DFT results

BaSr2Zr3O9 in P4/mmm by DFT (PBEsol) (remark: without LO-TO splitting) -> highest phonon wavenumber at q = 0 (without LO–TO splitting) 784 cm⁻¹
Zn3Se2Te in Imm2, No. 44 by DFT (PBEsol) (remark: without LO-TO splitting) -> highest phonon wavenumber at q = 0 (without LO–TO splitting) 219 cm⁻¹
Y3As2Bi in P-3m1 by PET-OMat-S (machine-learned potential) (remark: without LO-TO splitting) -> highest phonon wavenumber at q = 0 (without LO–TO splitting) 186 cm⁻¹
ordered CdBeS0.5Se1.5 in P3m1, No. 156 by DFT (r2SCAN) (remark: without LO-TO splitting) -> highest phonon wavenumber at q = 0 (without LO–TO splitting) 597 cm⁻¹
SrSbNO2 in Ima2, No. 46 by DFT (PBEsol) (remark: without LO-TO splitting) -> highest phonon wavenumber at q = 0 (without LO–TO splitting) 843 cm⁻¹
K3Sr3P2Sb in P-62m by DFT (PBEsol) (remark: doubtful: two programs disagree under PBEsol; without LO-TO splitting) -> highest phonon wavenumber at q = 0 (without LO–TO splitting) 211 cm⁻¹
K2HgF5 in P4/mmm, No. 123 by DFT (r2SCAN) (remark: without LO-TO splitting) -> highest phonon wavenumber at q = 0 (without LO–TO splitting) 477 cm⁻¹
In2Al3P5 in I-4m2, at 2 GPa by GFN1-xTB (tight binding) (remark: without LO-TO splitting) -> highest phonon wavenumber at q = 0 (without LO–TO splitting) 401 cm⁻¹
BaCu2O2 in I41/amd, No. 141, applied [100]–[001] shear of +3% by PET-OMat-S (machine-learned potential) (remark: without LO-TO splitting) -> highest phonon wavenumber at q = 0 (without LO–TO splitting) 597 cm⁻¹
La3Y3Zn3AlGa2 in Imm2, No. 44 by DFT (PBEsol) (remark: without LO-TO splitting) -> highest phonon wavenumber at q = 0 (without LO–TO splitting) 231 cm⁻¹
CdAt2 in R-3m, No. 166, P = 1.5 GPa by r2SCAN+D3(BJ) (remark: without LO-TO splitting) -> highest phonon wavenumber at q = 0 (without LO–TO splitting) 127 cm⁻¹
NaPd3B in P6/mmm, No. 191 by PET-OMAD-S (machine-learned potential) (remark: without LO-TO splitting) -> highest phonon wavenumber at q = 0 (without LO–TO splitting) 609 cm⁻¹
Cs2MoCl5 in P4/mmm, No. 123 by HISS (remark: not the ground state; without LO-TO splitting) -> highest phonon wavenumber at q = 0 (without LO–TO splitting) 301 cm⁻¹
ordered Hg0.25Mg0.75S0.5Te0.5 in P3m1, No. 156 by SevenNet-l3i5 (machine-learned potential) (remark: without LO-TO splitting) -> highest phonon wavenumber at q = 0 (without LO–TO splitting) 331 cm⁻¹
NaTaOCl4 in C2, No. 5, -2.4% equibiaxial strain in (100) by HSE06+D3(BJ) (remark: without LO-TO splitting) -> highest phonon wavenumber at q = 0 (without LO–TO splitting) 578 cm⁻¹
MgLuCu2 in Fm-3m, No. 225 by HISS (remark: without LO-TO splitting) -> highest phonon wavenumber at q = 0 (without LO–TO splitting) 232 cm⁻¹
ordered Al0.25Ga0.75N in Pmm2, No. 25 by GFN1-xTB (tight binding) (remark: without LO-TO splitting) -> highest phonon wavenumber at q = 0 (without LO–TO splitting) 515 cm⁻¹
Ti3Pt2Si in P4/mmm by PET-OMat-S (machine-learned potential) (remark: without LO-TO splitting) -> highest phonon wavenumber at q = 0 (without LO–TO splitting) 338 cm⁻¹
VFeF6 in R-3, +2% biaxial strain in the (0001) plane by DFT (PBEsol) (remark: without LO-TO splitting) -> highest phonon wavenumber at q = 0 (without LO–TO splitting) 566 cm⁻¹
hcp gold in P63/mmc, No. 194, -1% [11-20] uniaxial strain by DFT (LDA) (remark: without LO-TO splitting) -> highest phonon wavenumber at q = 0 (without LO–TO splitting) 163 cm⁻¹
Ba3In2O6 in I4/mmm, No. 139, -1% [110] uniaxial strain by DFT (PBEsol) (remark: without LO-TO splitting) -> highest phonon wavenumber at q = 0 (without LO–TO splitting) 559 cm⁻¹
In5GaP4As2 in P3m1 by DFT (PBEsol) (remark: without LO-TO splitting) -> highest phonon wavenumber at q = 0 (without LO–TO splitting) 349 cm⁻¹
CdInBiTe in R3m by DFT (PBEsol) (remark: without LO-TO splitting) -> highest phonon wavenumber at q = 0 (without LO–TO splitting) 150 cm⁻¹
Ba2CuAuO4 in P4/mmm, No. 123, (100) plane strained biaxially by -3%, remaining dimensions unchanged by SevenNet-0 (machine-learned potential) (remark: without LO-TO splitting) -> highest phonon wavenumber at q = 0 (without LO–TO splitting) 623 cm⁻¹